Simulation summary

When monoclinic Mg$_4$SiS$_6$ (space group #9) is calculated with r²SCAN (remark: signs depend on the cell's orientation), the linear EO (Pockels) coefficient r$_{51}$ is -0.20 pm/V, the linear EO (Pockels) coefficient r$_{42}$ is 0.12 pm/V, the linear EO (Pockels) coefficient r$_{11}$ is -0.05 pm/V and the linear EO (Pockels) coefficient r$_{62}$ is -0.02 pm/V.
When cubic Mg$_4$P$_6$ON$_{12}$ (space group #217) is calculated with r²SCAN (remark: signs depend on the cell's orientation), the linear EO (Pockels) coefficient r$_{41}$ is -1.21 pm/V.
When MgHg2CdTe4 (space group I-42m) is calculated with r²SCAN and r²SCAN+rVV10 (remark: signs depend on the cell's orientation), the linear EO (Pockels) coefficient r$_{41}$ is -12.7 pm/V and the linear EO (Pockels) coefficient r$_{63}$ is -8.81 pm/V.
When monoclinic BiTeO$_4$ (space group #5) is calculated with r²SCAN (remark: signs depend on the cell's orientation), the linear EO (Pockels) coefficient r$_{61}$ is -8.99 pm/V, the linear EO (Pockels) coefficient r$_{22}$ is -5.46 pm/V, the linear EO (Pockels) coefficient r$_{32}$ is -3.42 pm/V, the linear EO (Pockels) coefficient r$_{12}$ is -2.79 pm/V, the linear EO (Pockels) coefficient r$_{41}$ is 2.65 pm/V and the linear EO (Pockels) coefficient r$_{43}$ is -1.79 pm/V.
When monoclinic ZnAg$_2$SiO$_4$ (space group #7) is calculated with r²SCAN (remark: signs depend on the cell's orientation), the linear EO (Pockels) coefficient r$_{51}$ is -0.44 pm/V, the linear EO (Pockels) coefficient r$_{62}$ is -0.42 pm/V, the linear EO (Pockels) coefficient r$_{42}$ is -0.38 pm/V and the linear EO (Pockels) coefficient r$_{21}$ is -0.17 pm/V.
We ran r²SCAN and r²SCAN+rVV10 on Mo3Se2S4 (space group P3m1) (remark: signs depend on the cell's orientation) and found that its linear EO (Pockels) coefficient r$_{33}$ is 1.21 pm/V, its linear EO (Pockels) coefficient r$_{51}$ is -0.23 pm/V, its linear EO (Pockels) coefficient r$_{13}$ is -0.07 pm/V and its linear EO (Pockels) coefficient r$_{22}$ is -0.01 pm/V.
We ran r²SCAN and r²SCAN+rVV10 on monoclinic CdAg$_2$SiTeSe$_3$ (space group #8) (remark: signs depend on the cell's orientation) and found that its linear EO (Pockels) coefficient r$_{13}$ is -4.10 pm/V, its linear EO (Pockels) coefficient r$_{51}$ is -3.88 pm/V, its linear EO (Pockels) coefficient r$_{11}$ is -2.44 pm/V, its linear EO (Pockels) coefficient r$_{23}$ is 2.13 pm/V, its linear EO (Pockels) coefficient r$_{42}$ is 1.79 pm/V and its linear EO (Pockels) coefficient r$_{53}$ is -1.50 pm/V.
We ran r²SCAN on LaWBO6 (space group P21) (remark: signs depend on the cell's orientation) and found that its linear EO (Pockels) coefficient r$_{52}$ is 0.42 pm/V and its linear EO (Pockels) coefficient r$_{32}$ is 0.17 pm/V.
When triclinic ordered PbZr$_{0.75}$Ti$_{0.25}$O$_3$ (space group #1) is calculated with r²SCAN (remark: signs depend on the cell's orientation), the linear EO (Pockels) coefficient r$_{43}$ is 5.36 pm/V, the linear EO (Pockels) coefficient r$_{41}$ is 4.52 pm/V, the linear EO (Pockels) coefficient r$_{13}$ is 2.82 pm/V, the linear EO (Pockels) coefficient r$_{51}$ is 2.75 pm/V, the linear EO (Pockels) coefficient r$_{23}$ is -2.07 pm/V and the linear EO (Pockels) coefficient r$_{42}$ is -1.83 pm/V.
When SrAlSiH (space group P3m1) is calculated with r²SCAN (remark: signs depend on the cell's orientation), the linear EO (Pockels) coefficient r$_{33}$ is -9.07 pm/V, the linear EO (Pockels) coefficient r$_{51}$ is -0.61 pm/V, the linear EO (Pockels) coefficient r$_{22}$ is 0.19 pm/V and the linear EO (Pockels) coefficient r$_{13}$ is -0.11 pm/V.
We ran r²SCAN on hexagonal yttrium magnesium aluminum sulfide (Y$_3$MgAlS$_7$) (space group #173) (remark: signs depend on the cell's orientation) and found that its linear EO (Pockels) coefficient r$_{33}$ is 1.80 pm/V, its linear EO (Pockels) coefficient r$_{13}$ is -1.23 pm/V, its linear EO (Pockels) coefficient r$_{51}$ is -0.56 pm/V and its linear EO (Pockels) coefficient r$_{41}$ is 0.00 pm/V.
When orthorhombic ordered ZrSe$_{1.5}$S$_{0.5}$ (space group #31) is calculated with r²SCAN and r²SCAN+rVV10 (remark: signs depend on the cell's orientation), the linear EO (Pockels) coefficient r$_{42}$ is 3.69 pm/V, the linear EO (Pockels) coefficient r$_{33}$ is -3.33 pm/V, the linear EO (Pockels) coefficient r$_{51}$ is 3.27 pm/V, the linear EO (Pockels) coefficient r$_{23}$ is -0.07 pm/V and the linear EO (Pockels) coefficient r$_{13}$ is -0.02 pm/V.
We ran r²SCAN on monoclinic Zr$_2$As$_2$O$_{12}$S (space group #9) (remark: signs depend on the cell's orientation) and found that its linear EO (Pockels) coefficient r$_{11}$ is 0.84 pm/V, its linear EO (Pockels) coefficient r$_{31}$ is 0.74 pm/V, its linear EO (Pockels) coefficient r$_{53}$ is 0.71 pm/V, its linear EO (Pockels) coefficient r$_{13}$ is -0.68 pm/V, its linear EO (Pockels) coefficient r$_{62}$ is 0.54 pm/V and its linear EO (Pockels) coefficient r$_{42}$ is 0.46 pm/V.
We ran r²SCAN on tetragonal Ca$_2$Ga$_2$SiO$_8$H$_2$ (space group #121) (remark: signs depend on the cell's orientation) and found that its linear EO (Pockels) coefficient r$_{63}$ is 1.12 pm/V and its linear EO (Pockels) coefficient r$_{41}$ is 0.80 pm/V.
We ran r²SCAN and r²SCAN+rVV10 on In2SiTe (space group I-42d) (remark: signs depend on the cell's orientation) and found that its linear EO (Pockels) coefficient r$_{63}$ is 5.53 pm/V and its linear EO (Pockels) coefficient r$_{41}$ is 5.42 pm/V.
When triclinic Ga$_2$BaGeS$_6$ (space group #1) is calculated with r²SCAN (remark: signs depend on the cell's orientation), the linear EO (Pockels) coefficient r$_{62}$ is -1.98 pm/V, the linear EO (Pockels) coefficient r$_{61}$ is 1.94 pm/V, the linear EO (Pockels) coefficient r$_{32}$ is -1.90 pm/V, the linear EO (Pockels) coefficient r$_{51}$ is -1.07 pm/V, the linear EO (Pockels) coefficient r$_{23}$ is 1.05 pm/V and the linear EO (Pockels) coefficient r$_{42}$ is 1.01 pm/V.